First-principles data

When Cu1 Hg1 Sb1 Se3 (Cc) is calculated with DD-r²SCANH with spin-orbit coupling, the smallest vertical gap relative to the band gap Eg, both from DD-r2SCANH is 0.23 eV.

We ran r²SCAN on the (103) facet of Au3 Os5 Ta24 (P4/mmm) and found that its surface energy γ is 2.7 J/m².

We ran r²SCAN+rVV10 on Sb2 Se5 W1 (R3m) and found that its atomic volume is 27 Å^3/atom.

When Ac1 Fe2 Ge2 (C2/m) is calculated with r²SCAN, the modulus of rigidity (G) is 47 GPa and the Young's modulus is 118 GPa.

We ran r²SCAN on the (110) facet of H3 Li1 O5 S1 (Pna2₁) (remark: perhaps lowered by a distortion) and found that its surface energy γ is 0.3 J/m².

When Ir3 Te1 (P4/nmm) is calculated with r²SCAN, the bulk modulus K is 59 GPa.

When Fe1 Ga2 Li1 (Fm-3m) is calculated with r²SCAN, the atomic volume is 13 Å^3/atom.

When B1 In2 (C2/m) is calculated with r²SCAN, the magnetization M is 0.0 μ_B/atom.

We ran r²SCAN on Cu2 In1 Ni1 (Cmcm) and found that its ΔEf is 0.0 eV atom⁻¹.

We ran r²SCAN+rVV10 on Hf1 Mo1 O5 (Pbcm) and found that its magnetization M is 0.0 μ_B/atom.

We ran r²SCAN on the (010) facet of Br3 Rb1 Sr1 (Pnma) and found that its surface energy γ is 0.2 J/m².

We ran r²SCAN+rVV10 on Au2Ir2Te5 (C2/m) and found that its atomic volume is 24 Å^3/atom.

When Cu1 Fe1 Se2 (I-42d) is calculated with r²SCAN, the D_calc is 5.46 g/cc, the E_compound − E_competing phases is 29 meV atom⁻¹ and the cohesive energy Ec is 3.76 eV atom⁻¹. In the lab, Cu1 Fe1 Se2 (I-42d) shows a density of 5.45 g/cm³ (eskebornite, X-ray density).

When In2AlN2 (P21/c) is calculated with r²SCAN, the ΔEf is -0.6 eV atom⁻¹.

We ran r²SCAN+rVV10 on Au2 Co2 Se5 (Pm) and found that its ΔEf is -0.2 eV atom⁻¹.

We ran r²SCAN on Cs2 Fe1 H8 (I-42m) and found that its D_calc is 2.88 g/cc, its E_compound − E_competing phases is -18 meV atom⁻¹ and its cohesive energy Ec is 2.40 eV atom⁻¹.

When La2Mg3N4 (P63/mmc) is calculated with PET-MAD, harmonic, on a structure that the potential relaxed and DFT didn't, the minimum optical mode frequency at Γ from a machine-learning force field (MLFF, imaginary modes negative) is 44 cm^-1, the ω_max(Γ) (MLIP, no LO-TO splitting) is 674 cm^-1, the lowest phonon frequency at cell-doubling wavevectors from a machine-learning potential (negative if imaginary) is 27 cm^-1, the most negative phonon frequency (MLIP, 0 if no imaginary modes) is 0 cm^-1, the highest phonon frequency from a machine-learned interatomic potential is 674 cm^-1 and the first moment of the normalised phonon DOS from a machine-learned potential is 292 cm^-1.

When Sr3WCr2MnCu2 (P-3m1) is calculated with r²SCAN, the maximum on-site magnetic moment is 3.92 Bohr magnetons, the magnetisation μ0M is 0.00 T and the abs(P(EF)) is 0.00 %.

We ran r²SCAN on Na6 O6 W1 (R-3) and found that its modulus of rigidity (G) is 37 GPa and its Young's modulus is 90 GPa.

We ran r²SCAN on Co1 Si2 Y1 (Immm) and found that its atomic volume is 16 Å^3/atom.

We ran r²SCAN+U on Ba1 Cr2 O6 Ti1 (Cmcm) and found that its maximum on-site magnetic moment is 2.41 Bohr magnetons, its magnetisation μ0M is 0.00 T and its energy by which FM order is favored over the best competing order is -20.2 meV per magnetic atom.

We ran r²SCAN on La1 N3 W2 (P4/mmm) and found that its D_calc is 11.39 g/cc, its E_compound − E_competing phases is 17 meV atom⁻¹, its cohesive energy Ec is 6.70 eV atom⁻¹ and its density of states at the Fermi level is 0.24 per eV per atom.

We ran r²SCAN on Ag3 Ga1 O5 Si1 (C222₁) and found that its magnetization M is 0.0 μ_B/atom.

When the (110) surface of CsNa2SbSe4 (I-42m) is calculated with r²SCAN+rVV10, the surface energy γ is 0.3 J/m².